triclinic CoNi₇Si₈ (space group #2), (01-1) surface, Si termination above Ni, Ni, Si, Ni, Si, Si and Ni by r2SCAN → vacuum work function 4.89 eV
tetragonal ErMn₄Al₈ (space group #139), (101) surface, Al termination above Al and Mn₂Al₂ by r2SCAN → vacuum work function 4.41 eV